InP(110) (clean surface), reaction H2O(g) → OH* + H* (dissociative adsorption; OH goes to the In atom and H to the P atom) at two top atoms that surface each other across a trough (bare In and bare P), simulation cell of area 1.47 nm² by r2SCAN+rVV10 → equilibrium length of the product's newly created O-In bond 2.06 Å, equilibrium length of the product's newly created H-P bond 1.42 Å